First-principles data

Cu(111) with adsorbed OCHNCO was studied in detailed balance with unit sticking on rev-vdW-DF2 (remark: this method missed its lab check on binding energies), where its log10(k<sub>d</sub>/s⁻¹) for desorption at 200 °C equals 9.2, its log10(k<sub>d</sub>/s⁻¹) for desorption at 300 °C equals 10.7 and its log10(k<sub>d</sub>/s⁻¹) for desorption at 400 °C equals 11.7.
AlCl3 on Al/Co-terminated CoAl(110) was studied in detailed balance with unit sticking on rev-vdW-DF2 (remark: this method missed its lab check on binding energies; some starts fell apart, so it may be short-lived), where its log10(k<sub>d</sub>/s⁻¹) for desorption at 200 °C equals -3.9, its log10(k<sub>d</sub>/s⁻¹) for desorption at 300 °C equals -0.4 and its log10(k<sub>d</sub>/s⁻¹) for desorption at 400 °C equals 2.0.
Within detailed balance with unit sticking on r2SCAN+rVV10//rev-vdW-DF2, I2* on Si-terminated t-MoSi<sub>2</sub>(112) (remark: the same calculation in rev-vdW-DF2 missed its lab check on binding energies) is found to have a log10(k<sub>d</sub>/s⁻¹) for desorption at 200 °C of 1.3, a log10(k<sub>d</sub>/s⁻¹) for desorption at 300 °C of 3.7 and a log10(k<sub>d</sub>/s⁻¹) for desorption at 400 °C of 5.4.
IrO2 adsorbed on Ir(211) was studied in detailed balance with unit sticking on rev-vdW-DF2 (remark: this method missed its lab check on binding energies), where its log10(k<sub>d</sub>/s⁻¹) for desorption at 200 °C equals -38.2, its log10(k<sub>d</sub>/s⁻¹) for desorption at 300 °C equals -28.3 and its log10(k<sub>d</sub>/s⁻¹) for desorption at 400 °C equals -21.4.
Within detailed balance with unit sticking on RPBE//rev-vdW-DF2, Al(CH3)I2 adsorbed on Al-terminated Al3Ti(110) (remark: the same calculation in rev-vdW-DF2 missed its lab check on binding energies; some starts fell apart, so it may be short-lived) is found to have a log10(k<sub>d</sub>/s⁻¹) for desorption at 200 °C of 7.1, a log10(k<sub>d</sub>/s⁻¹) for desorption at 300 °C of 8.8 and a log10(k<sub>d</sub>/s⁻¹) for desorption at 400 °C of 10.0.
CpH adsorbed on Si-terminated NbSi2(10-12) was studied in detailed balance with unit sticking on rev-vdW-DF2 (remark: this method missed its lab check on binding energies), where its log10(k<sub>d</sub>/s⁻¹) for desorption at 200 °C equals 4.2, its log10(k<sub>d</sub>/s⁻¹) for desorption at 300 °C equals 6.6 and its log10(k<sub>d</sub>/s⁻¹) for desorption at 400 °C equals 8.3.
atomic Cl adsorbed on Si-terminated C54-TiSi2(111) was studied in detailed balance with unit sticking on optB88-vdW//rev-vdW-DF2 (remark: the same calculation in rev-vdW-DF2 missed its lab check on binding energies), where its log10(k<sub>d</sub>/s⁻¹) for desorption at 200 °C equals -20.1, its log10(k<sub>d</sub>/s⁻¹) for desorption at 300 °C equals -14.1 and its log10(k<sub>d</sub>/s⁻¹) for desorption at 400 °C equals -10.0.
PH<sub>3</sub> on the mixed aluminum/nickel-terminated NiAl (110) surface was studied in detailed balance with unit sticking on r2SCAN+rVV10//rev-vdW-DF2 (remark: the same calculation in rev-vdW-DF2 missed its lab check on binding energies), where its log10(k<sub>d</sub>/s⁻¹) for desorption at 200 °C equals 4.5, its log10(k<sub>d</sub>/s⁻¹) for desorption at 300 °C equals 6.4 and its log10(k<sub>d</sub>/s⁻¹) for desorption at 400 °C equals 7.6.
Within detailed balance with unit sticking on optB88-vdW//rev-vdW-DF2, Mo(110) with adsorbed POF<sub>3</sub> (remark: the same calculation in rev-vdW-DF2 missed its lab check on binding energies) is found to have a log10(k<sub>d</sub>/s⁻¹) for desorption at 200 °C of -2.2, a log10(k<sub>d</sub>/s⁻¹) for desorption at 300 °C of 1.0 and a log10(k<sub>d</sub>/s⁻¹) for desorption at 400 °C of 3.2.
AlHI2 adsorbed on Al-terminated Al3Ta(110) was studied in detailed balance with unit sticking on RPBE//rev-vdW-DF2 (remark: the same calculation in rev-vdW-DF2 missed its lab check on binding energies), where its log10(k<sub>d</sub>/s⁻¹) for desorption at 200 °C equals 0.2, its log10(k<sub>d</sub>/s⁻¹) for desorption at 300 °C equals 3.2 and its log10(k<sub>d</sub>/s⁻¹) for desorption at 400 °C equals 5.2.
Within detailed balance with unit sticking on r2SCAN+rVV10//rev-vdW-DF2, CH<sub>3</sub>CCH on the Sc/Si-terminated ScSi(010) surface (c < a < b setting) (remark: the same calculation in rev-vdW-DF2 missed its lab check on binding energies) is found to have a log10(k<sub>d</sub>/s⁻¹) for desorption at 200 °C of -2.2, a log10(k<sub>d</sub>/s⁻¹) for desorption at 300 °C of 1.2 and a log10(k<sub>d</sub>/s⁻¹) for desorption at 400 °C of 3.6.
CH3CHCH2 adsorbed on Si-terminated IrSi(011) (axes b < a < c) was studied in detailed balance with unit sticking on optB88-vdW//rev-vdW-DF2 (remark: the same calculation in rev-vdW-DF2 missed its lab check on binding energies), where its log10(k<sub>d</sub>/s⁻¹) for desorption at 200 °C equals 7.0, its log10(k<sub>d</sub>/s⁻¹) for desorption at 300 °C equals 8.9 and its log10(k<sub>d</sub>/s⁻¹) for desorption at 400 °C equals 10.2.
C<sub>2</sub>H<sub>4</sub> on the mixed cobalt/silicon-terminated CoSi (100) surface was studied in detailed balance with unit sticking on optB88-vdW//rev-vdW-DF2 (remark: the same calculation in rev-vdW-DF2 missed its lab check on binding energies), where its log10(k<sub>d</sub>/s⁻¹) for desorption at 200 °C equals 3.5, its log10(k<sub>d</sub>/s⁻¹) for desorption at 300 °C equals 5.7 and its log10(k<sub>d</sub>/s⁻¹) for desorption at 400 °C equals 7.2.
Within detailed balance with unit sticking on optB88-vdW//rev-vdW-DF2, H<sub>2</sub> adsorbed on the Si-terminated NiSi<sub>2</sub>(111) surface (remark: the same calculation in rev-vdW-DF2 missed its lab check on binding energies) is found to have a log10(k<sub>d</sub>/s⁻¹) for desorption at 200 °C of 11.1, a log10(k<sub>d</sub>/s⁻¹) for desorption at 300 °C of 11.1 and a log10(k<sub>d</sub>/s⁻¹) for desorption at 400 °C of 11.0.
Within detailed balance with unit sticking on r2SCAN+rVV10//rev-vdW-DF2, SiH<sub>3</sub>I adsorbed on the Si-terminated Mo<sub>3</sub>Si(110) surface (remark: the same calculation in rev-vdW-DF2 missed its lab check on binding energies; some starts fell apart, so it may be short-lived) is found to have a log10(k<sub>d</sub>/s⁻¹) for desorption at 200 °C of -2.2, a log10(k<sub>d</sub>/s⁻¹) for desorption at 300 °C of 1.2 and a log10(k<sub>d</sub>/s⁻¹) for desorption at 400 °C of 3.5.
Within detailed balance with unit sticking on rev-vdW-DF2, Rh(C2H4)2Cp adsorbed on Al/Rh-terminated RhAl(110) (remark: this method missed its lab check on binding energies) is found to have a log10(k<sub>d</sub>/s⁻¹) for desorption at 200 °C of 9.6, a log10(k<sub>d</sub>/s⁻¹) for desorption at 300 °C of 10.8 and a log10(k<sub>d</sub>/s⁻¹) for desorption at 400 °C of 11.7.
Within detailed balance with unit sticking on optB88-vdW//rev-vdW-DF2, SiHCl<sub>3</sub> on the mixed nickel/silicon-terminated NiSi (111) surface (remark: the same calculation in rev-vdW-DF2 missed its lab check on binding energies) is found to have a log10(k<sub>d</sub>/s⁻¹) for desorption at 200 °C of 11.2, a log10(k<sub>d</sub>/s⁻¹) for desorption at 300 °C of 11.9 and a log10(k<sub>d</sub>/s⁻¹) for desorption at 400 °C of 12.4.
Within detailed balance with unit sticking on optB88-vdW//rev-vdW-DF2, cyclo-CH<sub>2</sub>CH<sub>2</sub>CH<sub>2</sub>CH<sub>2</sub>CH<sub>2</sub>_ads at the W(110) surface (remark: the same calculation in rev-vdW-DF2 missed its lab check on binding energies) is found to have a log10(k<sub>d</sub>/s⁻¹) for desorption at 200 °C of 9.3, a log10(k<sub>d</sub>/s⁻¹) for desorption at 300 °C of 10.4 and a log10(k<sub>d</sub>/s⁻¹) for desorption at 400 °C of 11.2.
atomic Cl adsorbed on Si-terminated ZrSi2(021) (axes c < a < b) was studied in detailed balance with unit sticking on optB88-vdW//rev-vdW-DF2 (remark: the same calculation in rev-vdW-DF2 missed its lab check on binding energies), where its log10(k<sub>d</sub>/s⁻¹) for desorption at 200 °C equals -26.6, its log10(k<sub>d</sub>/s⁻¹) for desorption at 300 °C equals -19.5 and its log10(k<sub>d</sub>/s⁻¹) for desorption at 400 °C equals -14.5.
AlH(CH<sub>3</sub>)<sub>2</sub> on the mixed aluminum/scandium-terminated Al<sub>3</sub>Sc (111) surface was studied in detailed balance with unit sticking on rev-vdW-DF2 (remark: this method missed its lab check on binding energies; some starts fell apart, so it may be short-lived), where its log10(k<sub>d</sub>/s⁻¹) for desorption at 200 °C equals 0.7, its log10(k<sub>d</sub>/s⁻¹) for desorption at 300 °C equals 3.6 and its log10(k<sub>d</sub>/s⁻¹) for desorption at 400 °C equals 5.6.
Mo/N-terminated β-Mo<sub>2</sub>N(001) with adsorbed MoOCl<sub>4</sub> was studied in detailed balance with unit sticking on r2SCAN+rVV10//rev-vdW-DF2 (remark: the same calculation in rev-vdW-DF2 missed its lab check on binding energies; some starts fell apart, so it may be short-lived), where its log10(k<sub>d</sub>/s⁻¹) for desorption at 200 °C equals -55.1, its log10(k<sub>d</sub>/s⁻¹) for desorption at 300 °C equals -42.3 and its log10(k<sub>d</sub>/s⁻¹) for desorption at 400 °C equals -33.4.
Within detailed balance with unit sticking on r2SCAN+rVV10//rev-vdW-DF2, Al(CH<sub>3</sub>CH(CH<sub>2</sub>)CH<sub>3</sub>)F<sub>2</sub>* on Al/Ir-terminated IrAl(110) (remark: the same calculation in rev-vdW-DF2 missed its lab check on binding energies) is found to have a log10(k<sub>d</sub>/s⁻¹) for desorption at 200 °C of -7.3, a log10(k<sub>d</sub>/s⁻¹) for desorption at 300 °C of -2.8 and a log10(k<sub>d</sub>/s⁻¹) for desorption at 400 °C of 0.3.
the cyclic fragment cyclo[CH<sub>2</sub>CH<sub>2</sub>CH<sub>2</sub>CH<sub>2</sub>CH<sub>2</sub>CH<sub>2</sub>] adsorbed on Si-terminated WSi<sub>2</sub>(112) in its tetragonal form was studied in detailed balance with unit sticking on optB88-vdW//rev-vdW-DF2 (remark: the same calculation in rev-vdW-DF2 missed its lab check on binding energies), where its log10(k<sub>d</sub>/s⁻¹) for desorption at 200 °C equals 9.7, its log10(k<sub>d</sub>/s⁻¹) for desorption at 300 °C equals 10.6 and its log10(k<sub>d</sub>/s⁻¹) for desorption at 400 °C equals 11.2.
Ni(111) with adsorbed NO was studied in detailed balance with unit sticking on RPBE//rev-vdW-DF2 (remark: the same calculation in rev-vdW-DF2 missed its lab check on binding energies), where its log10(k<sub>d</sub>/s⁻¹) for desorption at 200 °C equals -3.5, its log10(k<sub>d</sub>/s⁻¹) for desorption at 300 °C equals 0.0 and its log10(k<sub>d</sub>/s⁻¹) for desorption at 400 °C equals 2.5.
cyclo-C(CH<sub>2</sub>)CHCHCHCH_ads at the Ru(0001) surface was studied in detailed balance with unit sticking on RPBE//rev-vdW-DF2 (remark: the same calculation in rev-vdW-DF2 missed its lab check on binding energies), where its log10(k<sub>d</sub>/s⁻¹) for desorption at 200 °C equals -3.1, its log10(k<sub>d</sub>/s⁻¹) for desorption at 300 °C equals 0.6 and its log10(k<sub>d</sub>/s⁻¹) for desorption at 400 °C equals 3.2.
CH<sub>3</sub>Cl adsorbed on the Si-terminated Mo<sub>5</sub>Si<sub>3</sub>(110) surface was studied in detailed balance with unit sticking on r2SCAN+rVV10//rev-vdW-DF2 (remark: the same calculation in rev-vdW-DF2 missed its lab check on binding energies), where its log10(k<sub>d</sub>/s⁻¹) for desorption at 200 °C equals 10.6, its log10(k<sub>d</sub>/s⁻¹) for desorption at 300 °C equals 11.4 and its log10(k<sub>d</sub>/s⁻¹) for desorption at 400 °C equals 12.0.
Within detailed balance with unit sticking on optB88-vdW//rev-vdW-DF2, CpH adsorbed on Si-terminated TaSi2(10-12) (remark: the same calculation in rev-vdW-DF2 missed its lab check on binding energies) is found to have a log10(k<sub>d</sub>/s⁻¹) for desorption at 200 °C of 5.9, a log10(k<sub>d</sub>/s⁻¹) for desorption at 300 °C of 8.1 and a log10(k<sub>d</sub>/s⁻¹) for desorption at 400 °C of 9.5.
C2H6 adsorbed on N/Ti-terminated TiN(100) was studied in detailed balance with unit sticking on optB88-vdW//rev-vdW-DF2 (remark: the same calculation in rev-vdW-DF2 missed its lab check on binding energies), where its log10(k<sub>d</sub>/s⁻¹) for desorption at 200 °C equals 11.2, its log10(k<sub>d</sub>/s⁻¹) for desorption at 300 °C equals 11.6 and its log10(k<sub>d</sub>/s⁻¹) for desorption at 400 °C equals 11.9.
atomic F adsorbed on Ni-terminated δ-Ni2Si(100) (axes b < a < c) was studied in detailed balance with unit sticking on optB88-vdW//rev-vdW-DF2 (remark: the same calculation in rev-vdW-DF2 missed its lab check on binding energies), where its log10(k<sub>d</sub>/s⁻¹) for desorption at 200 °C equals -35.3, its log10(k<sub>d</sub>/s⁻¹) for desorption at 300 °C equals -26.7 and its log10(k<sub>d</sub>/s⁻¹) for desorption at 400 °C equals -20.6.
Within detailed balance with unit sticking on optB88-vdW//rev-vdW-DF2, AlH2F adsorbed on Al-terminated γ-TiAl(110) (remark: the same calculation in rev-vdW-DF2 missed its lab check on binding energies; a bond is so stretched that an adsorbate may be little more than its pieces) is found to have a log10(k<sub>d</sub>/s⁻¹) for desorption at 200 °C of -2.7, a log10(k<sub>d</sub>/s⁻¹) for desorption at 300 °C of 0.7 and a log10(k<sub>d</sub>/s⁻¹) for desorption at 400 °C of 3.0.
Rh(111) with adsorbed CH<sub>3</sub>C(CH<sub>3</sub>)NH was studied in detailed balance with unit sticking on r2SCAN+rVV10//rev-vdW-DF2 (remark: the same calculation in rev-vdW-DF2 missed its lab check on binding energies; the slab's lower magnetic state isn't used), where its log10(k<sub>d</sub>/s⁻¹) for desorption at 200 °C equals -1.3, its log10(k<sub>d</sub>/s⁻¹) for desorption at 300 °C equals 2.1 and its log10(k<sub>d</sub>/s⁻¹) for desorption at 400 °C equals 4.5.
Co(0001) with adsorbed CH<sub>2</sub>CHOH was studied in detailed balance with unit sticking on optB88-vdW//rev-vdW-DF2 (remark: the same calculation in rev-vdW-DF2 missed its lab check on binding energies), where its log10(k<sub>d</sub>/s⁻¹) for desorption at 200 °C equals 7.1, its log10(k<sub>d</sub>/s⁻¹) for desorption at 300 °C equals 8.9 and its log10(k<sub>d</sub>/s⁻¹) for desorption at 400 °C equals 10.1.